First-principles data

When the formation of Ru(CH₃C(O)CHC(CH₂)O)(acac)* and H* from Ru(acac)2* on Ru(10-15) (acac: acetylacetonate) is calculated with rev-vdW-DF2, the r(C···H) of the scissile bond in the transition structure is 1.44 Å, the imaginary frequency of the transition state (magnitude, rigid slab) is 877 cm-1, the q_ads(TS), net Bader charge is -1.13 e and the ΔE_ZPE‡ for the forward reaction is -0.14 eV.